At the r2SCAN+rVV10 level, monoclinic Sr₅CaS₆ (strontium calcium sulfide) (C2/m, no. 12) (at 600 K) shows a size of cubic forces relative to harmonic forces in per cent for classical thermal motion of 24 and a percentage share of four-phonon interactions in the scattering of heat-conducting phonons of 11.

At the r2SCAN level, monoclinic Li₂TaO₃ (lithium tantalum oxide) (C2/m, no. 12) shows a highest polar LO phonon frequency of 739 cm⁻¹.

According to r2SCAN, orthorhombic SrCa₃Ge₂ (strontium calcium germanide) (Pmc2₁, no. 26) has an effective e33 along the optimum direction of 0.36 C/m2, a largest longitudinal piezoelectric modulus d of 6.9 pC/N, a maximum shear piezoelectric response d_shear of 11.4 pC/N, a hydrostatic piezoelectric strain coefficient (magnitude) of 1.7 pC/N, a highest longitudinal piezoelectric coefficient g of 29.2 mV m/N and a maximum thickness-mode electromechanical coupling coefficient k_t² of 0.7 %.

At the HSE06 + spin-orbit coupling level, electrons in LiPF6 (R-3) shows a maximum S²σ/τ at room temperature of 3.6 ×10¹⁰ W/(m K² s), a maximum S²σ/τ at 600 K of 9.9 ×10¹⁰ W/(m K² s) and a maximum S²σ/τ at 900 K of 18 ×10¹⁰ W/(m K² s).

According to r2SCAN + spin-orbit coupling, monoclinic Hg₃TeSe₂ (Cc, no. 9) (remark: The undoped crystal's own electrons and holes change the coefficient by 10 μV/K or more up to 10¹⁹ per cm³ at 300 K, up to 10²⁰ at 600 K and up to 10²⁰ at 900 K, and the second set's often at heavier doping and lower temperature too. Those values, of which some even have their sign reversed, hang on the gap, and on giving electrons and holes the same relaxation time. r2SCAN can close a real gap. HSE06 gives these bands a gap of 0.01 eV) has an equilibrium electron-hole pair density of the undoped crystal at room temperature of 3.2e+18 cm^-3, an equilibrium electron-hole pair density of the undoped crystal at 600 K of 9.9e+18 cm^-3 and an equilibrium electron-hole pair density of the undoped crystal at 900 K of 2e+19 cm^-3.

According to r2SCAN, SrCuInS3 (P21/m) has a Fröhlich coupling constant α for electrons of 1.03, a stabilisation energy of the electron polaron of 33 meV, an electron-polaron mass m_pol of 0.32 m_0, a dimensionless Fröhlich hole–phonon coupling constant of 3.24, a binding energy E_pol of a hole polaron of 107 meV and an average energy of the polar longitudinal-optic modes of 31 meV.

According to HSE06 + spin-orbit coupling, As5Te7I (Cm) has a S (undoped, highest-σ direction, 300 K) of -546 μV/K, a S (undoped, highest-σ direction, 600 K) of -358 μV/K, a S (undoped, highest-σ direction, 900 K) of -267 μV/K, a zero-doping Seebeck coefficient at room temperature in the second most conductive principal direction of -454 μV/K, a zero-doping Seebeck coefficient at 600 K in the second most conductive principal direction of -172 μV/K and a zero-doping Seebeck coefficient at 900 K in the second most conductive principal direction of -107 μV/K.

According to r2SCAN, Ba (Im-3m) has a maximum phonon frequency of 74 cm⁻¹, a mean phonon frequency of 50 cm⁻¹, a first-moment Debye temperature of 96 K, a largest frequency gap in the phonon band structure of 0 cm⁻¹, a zero-point energy (ZPE) of 9.3 meV/atom and a specific heat at constant volume at 298 K of 0.181 J/(g K). In experiments on it, the Debye temperature is 110 K (bcc).

At the HSE06 + spin-orbit coupling level, p-type conduction in orthorhombic CaRh₂O₄ (calcium rhodium oxide) (Pnma, no. 62) (remark: The holes are so heavy that they may hop rather than move in bands, which the calculation assumes) shows an absolute Seebeck coefficient S(T = 900 K) at doping level N = 1e+18 cm⁻³ of 854 μV/K, an absolute Seebeck coefficient S(T = 900 K) at doping level N = 1e+19 cm⁻³ of 656 μV/K, an absolute Seebeck coefficient S(T = 900 K) at doping level N = 1e+20 cm⁻³ of 457 μV/K and an absolute Seebeck coefficient S(T = 900 K) at doping level N = 1e+21 cm⁻³ of 258 μV/K.

According to r2SCAN+rVV10, C8H6O2N2S4 (P-1) has a phonon free energy Fph(50 K) of 172 meV/atom, a phonon free energy Fph(100 K) of 170 meV/atom, a phonon free energy Fph(200 K) of 163 meV/atom, a phonon free energy Fph(298 K) of 151 meV/atom, a phonon free energy Fph(600 K) of 93 meV/atom and a phonon free energy Fph(1000 K) of -26 meV/atom.

At the HSE06 level, tetragonal SmAlGe (samarium aluminum germanide) (I4₁md, no. 109) shows a S (undoped, 300 K) of -1 μV/K, a S (undoped, 600 K) of 7 μV/K and a S (undoped, 900 K) of 9 μV/K.

At the r2SCAN+rVV10 level, rhombohedral LaAg₃Se₃ (lanthanum silver selenide) (R3̄, no. 148) (remark: without LO-TO splitting) shows a maximum zone-center phonon frequency (no LO-TO splitting) of 178 cm⁻¹.

According to r2SCAN, Sr2CuF6 (Cmce) has a maximum phonon frequency of 555 cm⁻¹, a highest zone-center longitudinal optical phonon frequency of 554 cm⁻¹, a mean phonon frequency of 236 cm⁻¹, a first-moment Debye temperature of 452 K, a largest frequency gap in the phonon band structure of 91 cm⁻¹ and a zero-point energy (ZPE) of 43.8 meV/atom.

At the r2SCAN level, orthorhombic V-Pd compound VPd₂ (Immm, no. 71) (at 300 K) shows a size of cubic forces relative to harmonic forces in per cent for classical thermal motion of 16, a percentage share of four-phonon interactions in the scattering of heat-conducting phonons of 8 and a coherence contribution to lattice thermal conductivity in percent of 1.

According to r2SCAN, tetragonal Sr₃CaMn₂O₅S₂ (I4̄m2, no. 119) (at 300 K) has a phonon thermal conductivity (κph) of 4.1 W/(m·K), an isotopically pure κph of 4.1 W/(m·K), a polycrystalline lattice thermal conductivity (100 nm grain size) of 3.0 W/(m·K), a lattice thermal diffusivity αL of 1.9 mm²/s, a heat capacity at constant volume (Cv) of 2.14 MJ/(m³ K) and a heat-capacity-weighted anharmonic phonon linewidth as a percentage of frequency of 2.7.

According to r2SCAN, orthorhombic calcium indate (CaIn₂O₄) (Cmcm, no. 63) has a 1D u_rms(Ca) at 0 K of 0.048 Å, a 1D u_rms(In) at 0 K of 0.032 Å and a 1D u_rms(O) at 0 K of 0.056 Å.